Computed values

## V2Be3Zn (P63/mmc, No. 194), (21-30) surface
GGA-PBEsol results
E_surf: 2.9 J/m²

## IrSi4As2 (Cm, No. 8)
r²SCAN results
volume: 18 A^3/atom

## Na11Bi5O11 (Cm)
r2SCAN+rVV10 results
theoretical density: 5.53 g/cc
cohesion energy: 3.51 eV atom⁻¹

## Cs2S (P-3m1, No. 164), (01-12) surface
r2SCAN+rVV10 results
E_surf: 0.2 J/m²

## beta-AgI (P63mc)
r²SCAN results
maximum electromechanical coupling coefficient k_t²: 2.4 %
highest longitudinal piezoelectric charge constant: 16.5 pC/N
maximum longitudinal piezoelectric constant e33: 0.24 C/m²
max. clamped-film piezoelectric constant e31,f: 0.29 C/m²
highest longitudinal piezoelectric g constant: 256.1 mV m/N
max. harvester FoM e31,f²/ε: 1.4 GPa

## Zn2InOF5 (Cmmm, No. 65)
r2SCAN+rVV10 results
DOS effective mass of electrons mde: 0.39 m0
m*_DOS,h: 4.32 m0
smallest vertical gap to the next band up among states near the conduction band edge: 2.24 eV
lightest principal electron mass: 0.38 m0
largest principal value of the conduction-band effective mass tensor: 0.42 m0
abs(Ec↑ − Ec↓): 0.00 eV

## Ac2O3 (C2/m)
r²SCAN results
theoretical bandgap energy: 3.8 eV

## Ca3Mg2Hg3 (P63/mcm)
r²SCAN results
volume: 26 A^3/atom

## Nb2Si3Sb (P4mm, No. 99)
GGA-PBEsol results
modulus of rigidity: 123 GPa
modulus of elasticity in tension: 294 GPa

## Tl3MoNF5 (P1, No. 1)
r2SCANh results
remark: the magnetic order is undecided
maximum local magnetic moment: 0.45 Bohr magnetons
saturation magnetization: 0.06 T
energy advantage of parallel spin alignment over the best alternative arrangement: 0.0 meV per magnetic atom

## SrLa5BiSe7 (P1, No. 1)
r²SCAN results
net magnetization: 0.0 μ_B/atom

## TaC (P63/mmc, No. 194)
vdW-DF-cx results
theoretical bandgap energy: 0.0 eV